Computed values

crystal	symmetry	theory	result
Mn2VSe6	C2/m	r²SCAN + spin-orbit coupling	Mn orbital moment for magnetization along [2 0 1̄] 0.028 μB; V orbital moment for magnetization along [2 0 1̄] -0.033 μB; orbital magnetic moment of manganese with spins along the b axis 0.028 μB
orthorhombic YFeCo	Imma	r²SCAN + spin-orbit coupling	orbital magnetic moment of yttrium with spins along the b axis -0.010 μB; orbital magnetic moment of iron with spins along the b axis 0.054 μB; yttrium orbital moment m_orb for S ∥ c -0.011 μB; iron orbital moment m_orb for S ∥ c 0.054 μB
orthorhombic manganese aluminum germanide	Pnma	r²SCAN + spin-orbit coupling	Mn orbital magnetic moment (spin quantization axis along a) 0.019 μB; orbital magnetic moment of manganese with spins along the b axis 0.017 μB
Co2Ni5Ir2	P-1	r²SCAN + spin-orbit coupling	cobalt orbital moment m_orb for the [1 −0.08 −0.92] spin direction 0.093 μB; iridium orbital moment m_orb for the [1 −0.08 −0.92] spin direction 0.053 μB; cobalt orbital moment m_orb for the [1 −0.28 0.57] spin direction 0.099 μB; iridium orbital moment m_orb for the [1 −0.28 0.57] spin direction 0.082 μB
LiBaFeF6	P312	r²SCAN + spin-orbit coupling	iron orbital moment m_orb for S ∥ c 0.011 μB; Fe orbital moment for magnetization along [1 1̄ 0] 0.011 μB
VFeNiPt	I-4m2	r²SCAN + spin-orbit coupling	iron orbital moment m_orb for S ∥ c 0.063 μB; nickel orbital moment m_orb for S ∥ c 0.016 μB; V orbital magnetic moment (spin quantization axis along a) 0.005 μB; Fe orbital magnetic moment (spin quantization axis along a) 0.063 μB
trigonal La₄Mn₂As₅	P3̄m1	r²SCAN + spin-orbit coupling	manganese orbital moment m_orb for S ∥ c 0.013 μB; Mn orbital magnetic moment (spin quantization axis along a) 0.019 μB
monoclinic CuFeSe₄	P2₁/c	r²SCAN + spin-orbit coupling	iron orbital moment m_orb for the [1 0 −0.23] spin direction 0.078 μB
tetragonal MnSnGeO₆	P4₂nm	r²SCAN + spin-orbit coupling	manganese orbital moment m_orb for S ∥ c -0.015 μB; Mn orbital magnetic moment (spin quantization axis along a) -0.016 μB
orthorhombic Hf₃Mn₄P₄	Immm	r²SCAN + spin-orbit coupling	Mn orbital magnetic moment (spin quantization axis along a) 0.040 μB; orbital magnetic moment of manganese with spins along the b axis 0.053 μB
hexagonal SrFe₂Ga₉	P6/mmm	r²SCAN + spin-orbit coupling	iron orbital moment m_orb for S ∥ c 0.029 μB; Fe orbital magnetic moment (spin quantization axis along a) 0.040 μB
Co14NiGe	Amm2	r²SCAN + spin-orbit coupling	orbital magnetic moment of nickel with spins along the b axis 0.033 μB
tetragonal MnRu₂Zn	P4/mmm	r²SCAN + spin-orbit coupling	ruthenium orbital moment m_orb for S ∥ c 0.056 μB; Mn orbital magnetic moment (spin quantization axis along a) 0.028 μB; Ru orbital magnetic moment (spin quantization axis along a) 0.050 μB
tetragonal Co₃Pt	I4/mmm	r²SCAN + spin-orbit coupling	platinum orbital moment m_orb for S ∥ c 0.090 μB; Pt orbital magnetic moment (spin quantization axis along a) 0.096 μB
GeVSe3	P-1	r²SCAN + spin-orbit coupling	vanadium orbital moment m_orb for the [1 −0.97 −0.05] spin direction -0.025 μB; vanadium orbital moment m_orb for the [1 0.99 0.06] spin direction -0.028 μB
orthorhombic La₂CoRu₂	Immm	r²SCAN + spin-orbit coupling	lanthanum orbital moment m_orb for S ∥ c 0.002 μB; ruthenium orbital moment m_orb for S ∥ c 0.031 μB; La orbital magnetic moment (spin quantization axis along a) -0.003 μB; Ru orbital magnetic moment (spin quantization axis along a) 0.026 μB